Simulation summary

Boltzmann equation in r²SCAN gives Sc2TiO5 (Cmc21, No. 36) a share of the lattice thermal conductivity that is tunnelling between modes at 300 K by the Boltzmann equation in r2SCAN of 7.20 %, a ratio of the best direction's lattice thermal conductivity to the worst's at 300 K by the Boltzmann equation in r2SCAN of 1.22, a lattice thermal conductivity in its worst direction at 300 K by the Boltzmann equation in r2SCAN of 7.71 W/(m K), a mean width of the phonons, as a share of their frequency, at 300 K by the Boltzmann equation in r2SCAN of 2.26 % and a mean lattice thermal conductivity in r2SCAN at 300 K of 8.81 W/(m K).
r²SCAN+rVV10 gives Sc3Ir2 (P-3m1, No. 164) a net moment of 0.00 μB/atom.
r²SCAN+U gives LiGdMo2O8 (lithium gadolinium molybdate) (P2/c, No. 13) (remark: the magnetic order is undecided) a net moment of 0.00 μB/atom.
r2SCAN meta-GGA predicts that LuNi2B2C (lutetium nickel borocarbide) (I4/mmm, No. 139) has a volume of 10.4 Å³/atom.